DFT results

When a $\mathrm{B_{Al}}$-$\mathrm{Zr_{Al}}$ pair in 2H-AlN (charge -1, spin 1, about Cs symmetry, nucleus: Al with 4 N at 1.90 to 1.91 Å, 2.97 Å from the atom with the most spin, mean of 2 alike) is calculated with DD-PBE0 on HSE06 geometries (remark: sensitive to the k-mesh; the isotropic part lacks core polarization), the ²⁷Al isotropic hyperfine coupling constant is 10.1 MHz and the b(²⁷Al) = (A$_{∥}$ − A$_{iso}$)/2 is 3.68 MHz.